Ag2Sn3Se8 (C2/m)
functional: r2SCAN+rVV10
compression modulus: 50 GPa

ZrVO$_4$ (P2$_1$/c, monoclinic)
functional: r2SCAN+U
compression modulus: 225 GPa

Mg$_3$Ag$_4$ (I4/mmm, tetragonal)
functional: r2SCAN meta-GGA
compression modulus: 74 GPa

La$_2$SnTe (R$\bar{3}$m, rhombohedral)
functional: r2SCAN+rVV10
compression modulus: 51 GPa